DFT results

C5H7N3O2S (P21/c) was studied in r2SCAN+rVV10, where its shortest C–H distance equals 1.08 Å, its shortest O–N distance equals 1.24 Å, its shortest C–N distance equals 1.34 Å, its nearest-neighbour C–C distance equals 1.38 Å and its shortest C–S distance equals 1.73 Å.
ScMg₂Ga₆ (P6/mmm, hexagonal) was studied in DFT (r2SCAN), where its nearest-neighbour Ga–Ga distance equals 2.55 Å, its shortest Mg–Ga distance equals 3.00 Å and its shortest Sc–Ga distance equals 3.00 Å.
molybdenum(V) fluoride (MoF₅) (C2/m, monoclinic) was studied in r2SCAN+U+rVV10, where its shortest Mo–F distance equals 1.82 Å.
Within DFT (r2SCAN), SrLaAuZn (P4mm, tetragonal) is found to have a shortest La–Au distance of 3.18 Å, a shortest La–Zn distance of 3.22 Å and a shortest Sr–Au distance of 3.41 Å.
BaYSe2 (R-3m) was studied in r2SCAN+rVV10, where its shortest Y–Se distance equals 2.91 Å and its shortest Ba–Se distance equals 3.23 Å.
Within DFT (r2SCAN), Zr6VRh5 (Immm) is found to have a shortest Zr–Rh distance of 2.72 Å and a shortest Zr–V distance of 2.87 Å.
Within r2SCAN+rVV10, C₇H₂Ag₂O₆ (C2/c, monoclinic) is found to have a shortest H–C distance of 1.08 Å, a shortest C–O distance of 1.25 Å and a shortest Ag–O distance of 2.29 Å.
C₁₁H₈N₂ (Cc, monoclinic) was studied in r2SCAN+rVV10, where its shortest H–N distance equals 1.04 Å, its shortest C–H distance equals 1.08 Å, its shortest C–N distance equals 1.33 Å and its nearest-neighbour C–C distance equals 1.38 Å.